{"compound": "ReSSe", "space_group": "P63mc", "system": "at 2 GPa", "method": "rev-vdW-DF2", "DOS within ~0.2 eV of E_F [states/eV per atom]": 0.724}